Computed values

Formula & Symmetry & Case & Method & Remark & Result \\
\hline
c-indium oxide & - & S-on-O substitution (S_O), charge +1, spin 1/2, about C1 symmetry, nucleus: In with 6 O at 2.11 to 2.33 Å, 4.58 Å from the atom with the most spin & HSE06 & this charge is never the stable one & quadrupolar coupling constant C_Q of ¹¹⁵In 129 MHz; electric field gradient asymmetry parameter 0.86; Voronoi spin population of the atom 0.003 electrons; PAW-sphere s spin population of the atom -0.004 electrons; d-projected spin magnetization within the atom's PAW sphere 0.006 electrons \\
monoclinic IGZO & P2/m & Os-on-Ga substitution (Os_Ga), Ga and Zn ordered in rows, charge +2, spin 1/2, about Cs symmetry, nucleus: In with 6 O at 2.15 to 2.28 Å, 3.72 Å from the atom with the most spin & PBEsol on HSE06 geometries & - & quadrupolar coupling constant C_Q of ¹¹⁵In 196 MHz; Voronoi spin population of the atom 0.001 electrons \\